Calculated properties

bixbyite In2O3 in Ia-3, vanadium (V, which isn't a vacancy) on In's site, in its lowest form at each charge
functional: DFT-HSE06
remark: not checked against measurements
relaxation volume of the defect with charge 0: -7.1 Å3

BN in F-43m, cubic, B-site Cu, most stable configuration of each charge state
functional: DFT-r2SCAN
remark: not checked against measurements
Ω$_{rel}$ for q = -1 with E$_F$ at the valence-band maximum: 9.4 Å3
relaxation volume (charge state -1, electron reservoir at the CBM): 8.9 Å3
minimum dE_f/dε over defect orientations for biaxial tensile strain in the (001) plane, q = -1, E$_F$ at the VBM: -435 meV/%
largest (most positive) strain derivative of the formation energy among defect orientations, (001) biaxial tension, charge state -1, Fermi level at the valence band maximum: -324 meV/%
dE_f/dε for uniaxial stress ∥ [110] (ε > 0 in tension, q = -1, E$_F$ = E$_{VBM}$, min. over orientations): -219 meV/%
formation energy change per unit tensile strain under [110] uniaxial stress, highest value over orientations, q = -1, E$_F$ at the valence band maximum: -163 meV/%

InGaZnO4 in P2/m, Li on Zn's site, with its cations ordered, in its lowest form at each charge
functional: DFT-HSE06
remark: not checked against measurements
Ω$_{rel}$ for q = -1 with E$_F$ at the valence-band maximum: -3.6 Å3
relaxation volume (charge state -1, electron reservoir at the CBM): -7.3 Å3
slope of defect formation energy vs. (001) biaxial tensile strain, charge state -1, Fermi level at VBM: -55 meV/%
rate of change of formation energy with axial tensile strain, stress applied along [100] only, charge -1, electron chemical potential at the valence band maximum: -12 meV/%

hexagonal lanthanum oxide, F–Si defect pair (F$_{O}$–Si$_{La}$), lowest-energy structure taken separately for each charge
functional: DD-r2SCAN
remark: not checked against measurements
Ω$_{rel}$ for q = +2 with E$_F$ at the valence-band maximum: -1.1 Å3
relaxation volume (charge state +2, electron reservoir at the CBM): -0.2 Å3
slope of defect formation energy vs. (001) biaxial tensile strain, charge state +2, Fermi level at VBM: 276 meV/%
dE_f/dε for uniaxial stress ∥ [100] (ε > 0 in tension, q = +2, E$_F$ = E$_{VBM}$, min. over orientations): 16 meV/%
formation energy change per unit tensile strain under [100] uniaxial stress, highest value over orientations, q = +2, E$_F$ at the valence band maximum: 72 meV/%

fcc nickel, In at a substitutional site (In$_{Ni}$)
functional: RPBE
remark: this method missed its lab check
trace of the relaxation volume tensor: 9.3 Å3
slope of the defect formation energy versus biaxial strain in the (111) plane (tensile positive): -148 meV/%
strain derivative of the defect formation energy under uniaxial tension along [100]: -30 meV/%

cubic Ru (ruthenium) in #225, substitutional Nb on the Ru site at the (111) intrinsic stacking fault
functional: r2SCAN (VASP)
ΔV$_{rel}$ at a site remote from the fault plane: 4.4 Å3

B2 NiAl in Pm-3m, Nb on Al's site
functional: DFT-PBEsol
remark: not checked against measurements
trace of the relaxation volume tensor: 6.6 Å3
slope of the defect formation energy versus biaxial strain in the (001) plane (tensile positive): -49 meV/%
strain derivative of the defect formation energy under uniaxial tension along [100]: -15 meV/%

diamond-cubic Ge in Fd-3m, Si on Ge's site, in its lowest form at each charge
functional: DD-r2SCAN
relaxation volume of the defect with charge 0: -3.2 Å3
strain derivative of the formation energy in charge state 0 under tensile biaxial strain in the (001) plane: 19 meV/%
dE_f/dε (uniaxial stress ∥ [110], tensile ε > 0, q = 0): 9 meV/%